Computed values

At the r2SCAN+U level, strontium manganese oxide (Sr₁₃Mn₈O₃₀) in P1̄, triclinic shows a maximum atomic magnetic moment μ_max of 2.50 Bohr magnetons, a magnetisation μ_0M of 0.00 T and a lowest energy among non-FM spin configurations, referenced to FM of -8 meV per magnetic atom.
According to DFT (r2SCAN), V2SiO4 in Fd-3m has a maximum atomic magnetic moment μ_max of 2.05 Bohr magnetons, a magnetisation μ_0M of 0.00 T and a lowest energy among non-FM spin configurations, referenced to FM of -448 meV per magnetic atom.
At the DFT (r2SCAN) level, Ti₁₆Fe₁₅Bi intermetallic in Fm3̄m, cubic shows a maximum atomic magnetic moment μ_max of 2.21 Bohr magnetons, a magnetisation μ_0M of 0.24 T and an abs(P(E_F)) of 27 %.
According to r2SCAN+rVV10, Y₃Pt₂ intermetallic in R3̄, rhombohedral (remark: the magnetic order is undecided) has a maximum atomic magnetic moment μ_max of 0.02 Bohr magnetons, a magnetisation μ_0M of 0.03 T and an abs(P(E_F)) of 5 %.
According to DFT (r2SCAN), magnesium manganese niobium oxide (Mg₂Mn₂Nb₂O₉) in P3̄c1, trigonal has a maximum atomic magnetic moment μ_max of 4.10 Bohr magnetons, a magnetisation μ_0M of 0.00 T and a lowest energy among non-FM spin configurations, referenced to FM of -47 meV per magnetic atom.
According to DFT (r2SCAN), Ca48MnGe7O64 in Fm-3m (remark: the magnetic order is undecided) has a maximum atomic magnetic moment μ_max of 2.63 Bohr magnetons and a magnetisation μ_0M of 0.02 T.
At the DFT (r2SCAN) level, TaMn₂Al₅ intermetallic in I4/mmm, tetragonal shows a maximum atomic magnetic moment μ_max of 2.76 Bohr magnetons, a magnetisation μ_0M of 0.51 T, an abs(P(E_F)) of 19 % and a lowest energy among non-FM spin configurations, referenced to FM of 21 meV per magnetic atom.
At the DFT (r2SCAN) level, yttrium gallium silicide (Y₃Ga₃Si) in Imm2, orthorhombic (remark: the magnetic order is undecided) shows a maximum atomic magnetic moment μ_max of 0.13 Bohr magnetons, a magnetisation μ_0M of 0.06 T and an abs(P(E_F)) of 4 %.
At the r2SCAN+rVV10 level, Sc3Cd2In in P-3m1 (remark: the magnetic order is undecided) shows a maximum atomic magnetic moment μ_max of 0.17 Bohr magnetons, a magnetisation μ_0M of 0.00 T, an abs(P(E_F)) of 0.00 % and a lowest energy among non-FM spin configurations, referenced to FM of -3 meV per magnetic atom.
At the r2SCAN+U level, GdCu₆O₈I in Fm3̄m, cubic (remark: the magnetic order is undecided) shows a maximum atomic magnetic moment μ_max of 6.85 Bohr magnetons, a magnetisation μ_0M of 0.17 T, an abs(P(E_F)) of 100 % and a lowest energy among non-FM spin configurations, referenced to FM of -2 meV per magnetic atom.
At the DFT (r2SCAN) level, MgNi intermetallic in Pm3̄m, cubic shows a maximum atomic magnetic moment μ_max of 0.26 Bohr magnetons, a magnetisation μ_0M of 0.08 T, an abs(P(E_F)) of 42 % and a lowest energy among non-FM spin configurations, referenced to FM of 5 meV per magnetic atom.
At the r2SCAN+U level, radium vanadium oxide (Ra₂VO₄) in I4/mmm, tetragonal shows a maximum atomic magnetic moment μ_max of 0.79 Bohr magnetons, a magnetisation μ_0M of 0.00 T and a lowest energy among non-FM spin configurations, referenced to FM of -44 meV per magnetic atom.